1. tetragonal TaMo2B2(1 0 0) surface [P4/mbm, #127], thickness t = 12.1 Å: PBEsol WF 4.51 eV
2. tetragonal MoPd7(1 0 0) surface [I4/mmm, #139], thickness t = 9.7 Å: HSE06 WF 4.80 eV
3. rhombohedral Co3PdNi(11-20) surface [R3m, #160], thickness t = 6.4 Å: r2SCAN WF 4.49 eV
4. orthorhombic Sc6NiGa5(0 1 0) surface [Cmmm, #65], thickness t = 20.8 Å: BEEF-vdW (remark: doubtful: the result may have an error that comes from the set-up or the analysis) WF 3.99 eV
5. rhombohedral SrNiCu2(10-10) surface [R-3m, #166], thickness t = 3.6 Å: r2SCAN WF 4.06 eV
6. trigonal MoPd2Au2(10-10) surface [P-3m1, #164], thickness t = 7.2 Å: r2SCAN WF 4.90 eV
7. TaMo3S4Se4, P substituting for S (site 2 of 4) in a sheet, 1 in 12: r2SCAN (remark: doubtful) WF 5.58 eV
8. hexagonal La2Zn3Al6(10-10) surface [P-62m, #189], thickness t = 13.4 Å: HSE06 WF 3.69 eV
9. orthorhombic YIrGe(0 1 0) surface [Pnma, #62], thickness t = 6.4 Å: HISS WF 3.97 eV
10. orthorhombic cobalt monogermanide(1 0 0) surface [Pnma, #62], thickness t = 5.4 Å: r2SCAN WF 4.83 eV
11. CrB-type HfAl(1 1 0) surface, thickness t = 9.3 Å: vdW-DF-cx WF 3.30 eV
12. YRh2B2C, (100) thin film, about 8 Å thick, with copper in place of the outermost rhodium: r2SCAN (remark: doubtful) WF 4.23 eV
13. La4RuIr [Cmmm], (100) surface, 4.7 Å film: HISS+SOC WF 2.82 eV
14. Ti3WNi2 [P4/mmm], (101) surface, 11.7 Å film: SOGGA WF 4.12 eV
15. hexagonal SrPtZn(11-20) surface [P-6m2, #187], thickness t = 8.6 Å: r2SCAN WF 3.12 eV
16. trigonal TiNi3Zn2(10-10) surface [P-3m1, #164], thickness t = 10.6 Å: PBEsol WF 4.06 eV